Calculated properties

| crystal | symmetry | system | functional | remark | result |
|---|---|---|---|---|---|
| CsCl-type RuSi | #221 | r2SCAN-optimized geometry | GGA-PBEsol | - | specific Sharvin conductance, (001) plane 0.453 ×10¹⁵ S/m²; specific Sharvin conductance, (110) plane 0.449 ×10¹⁵ S/m²; specific Sharvin conductance, (111) plane 0.453 ×10¹⁵ S/m² |
| free-standing (101) slab of tetragonal (P42/nmc) Hf₀.₅Zr₀.₅O₂ with 3 cation layers | - | indices defined for lattice constants 3.6, 3.6, 5.2 Å, hafnium and zirconium occupying alternate planes, nothing adsorbed | r2SCAN+rVV10 | not checked against measurements; it may have no barrier to the lower form; only metastable | cation layer 1–2 spacing (numbering from the higher-E_vac side) 2.890 Å; cation layer 2–3 spacing (numbering from the higher-E_vac side) 2.886 Å |
| gas-phase dissociative ionization e⁻ + MoO2Cl(OiPr) → MoO2Cl + OiPr⁺ (rearranged) + 2 e⁻ | - | - | r2SCAN-D4//ωB97X-D3(BJ) | not checked against measurements | thermochemical threshold at 0 K 10.01 eV |
| clean W(110) vs. a-Si₃N₄, σ(NH₂) = 4.3 nm⁻², σ(NH) = 4.3 nm⁻² | - | initial uptake of bis(cyclopentadienyl)dimethylhafnium after the inhibitor (dimethylamino)trimethylsilane (100 Pa; a full layer wherever it stays), precursor partial pressure 10 Pa | transition-state theory on optB88-vdW//r2SCAN+rVV10 (no better than guessing on published processes) | r2SCAN+rVV10 missed its lab check on sticking probabilities; first steps on ideal surfaces, not a film's selectivity; one patch of a glass that a learned potential made; the limits are for a further step that takes 1 s or no time; the slab has a lower form; this approach missed its lab check on selectivity; uptake on W(110) is rough | lower bound on log10(r_uptake on W(110) / r_uptake on Si₃N₄) at 250 °C -11.7; lower bound on log10(r_uptake on W(110) / r_uptake on Si₃N₄) at 350 °C -11.6; upper end of the range of log10(rate on W(110) / rate on Si₃N₄) for uptake at 250 °C -9.9; upper end of the range of log10(rate on W(110) / rate on Si₃N₄) for uptake at 350 °C -8.4 |
| gas-phase reaction C2H6 → 2 CH3 | - | - | r2SCAN-D4//PBE0-D3(BJ) | - | heat of reaction, ΔH, at 298 K 343.5 kJ mol⁻¹ |
| C out-diffusion at the Nb(110) surface | - | from the preferred subsurface site in the top 2.15 Å to the preferred adsorption site, at 1.6 C atoms per nm² | rev-vdW-DF2 + harmonic transition-state theory | - | log₁₀[k(200 °C)/s⁻¹] 0.8; log₁₀[k(300 °C)/s⁻¹] 3.0; log₁₀[k(400 °C)/s⁻¹] 4.5 |
| hexagonal CaHgPb | #194 | r2SCAN-optimized geometry | PBEsol + Boltzmann transport with a constant mean free path | the same calculation in r2SCAN missed its lab check | 1/(e·abs(mean R_H)) at 295 K 2.23 ×10²² cm⁻³; Hall mobility per nm of mean free path at 295 K 1.47 cm2/V·s |
| gaseous AlH2(OSiH3)⁺ | - | doublet, cation of: dihydrido(siloxo)aluminium | ωB97X-D3(BJ) | - | zero-point energy 1.094 eV; ω_min (harmonic) 86 cm-1; highest harmonic vibrational frequency 2333 cm-1 |
| gaseous GeHEt | - | name: ethylhydridogermanium | ωB97X-D3(BJ) | - | zero-point energy 1.923 eV |
| gaseous VO(OiPr)3 | - | name: triisopropoxooxovanadium | ωB97X-D3(BJ) | - | charge on the V atom from Hirshfeld population analysis (HPA) 0.58 e; Hirshfeld charge of the monatomic O ligand on the V center -0.31 e; Hirshfeld charge on each isopropoxo ligand -0.09 e |
| gaseous AlBrI2 | - | name: bromodiiodoaluminium | ωB97M-V without VV10//ωB97X-D3(BJ) | - | permanent dipole moment 0.36 D |
| amorphous indium-gallium oxide (2:1 In:Ga) | - | In atom (bonded to 5 O; 3.37 Å from the defect) at interstitial H (charge -1; as H on metal; nearest metals Ga at 1.5 Å, Ga at 2.6 Å, Ga at 2.9 Å, In at 2.9 Å and In at 3.3 Å) | r2SCAN meta-GGA | not checked against measurements; a learned potential made the glass; usually not the lowest form at this charge; includes a lasting rearrangement of the glass; without the cell's charged background, about 0.2 eV higher per unit of positive charge; with the core hole its sign may differ | ΔE_B(In 1s, initial state) with respect to the pristine-film In average 0.07 eV; In 1s binding energy shift without final-state effects, relative to the same atom in the absence of the defect 0.20 eV |
| a-InGaZnO₄ cooled at a rate of 270 × 10¹² K/s | - | In atom (bonded to 4 O and 1 H; to 6 O without the defect; 1.92 Å from the defect) at an O vacancy holding one H (charge -1; as H on metal; the missing O was bonded to 1 In, 1 Ga and 2 Zn; nearest metals Zn at 1.7 Å, Zn at 1.8 Å, Ga at 1.8 Å, In at 2.6 Å and Zn at 3.3 Å) | HSE06 on r2SCAN geometries | such values missed their lab check, which had only other elements; a learned potential made the glass; it may ionize in a larger cell; metals trap two of the electrons, and in HSE06 such forms are almost never as stable as charge +1 | C_Q (e²qQ/h) of ¹¹⁵In 224 MHz |
| aqueous-phase attack of the HF₂⁻ ion that cleaves the Si–N bond of Si(NH₂)₂F-NHSiH₃ (a cluster representing silicon nitride) | - | associative pathway, 4 additional explicit waters, etchant concentration 1 mol/L | ωB97M-V/SMD//B3LYP-D4 | this method missed its lab check | electronic energy of the exit-channel complex relative to the separated-reactant asymptote -138.8 kJ mol⁻¹ |
| SiH₃SiH₂ adsorbed on the (100) face of CoSi terminated by both cobalt and silicon and already bearing 12.8 silicon adatoms per square nanometer | - | slab cell with a surface area of 1.17 nm² | RPBE//rev-vdW-DF2 | the same calculation in rev-vdW-DF2 missed its lab check on clean surfaces | E_form using SiH₄ gas and H₂ gas as references -0.07 eV; weakening of adsorption relative to the clean surface (positive if weaker) 1.44 eV |
| TiCl4 adsorbed on hydroxylated MgO(111), with 13.1 bridging OH per nm² | - | coverage 1.09 × 10¹⁴ cm⁻², molecular state | r2SCAN+rVV10 | not checked against measurements; a bond of the surface opens | binding energy to the surface (negative if bound) -1.88 eV |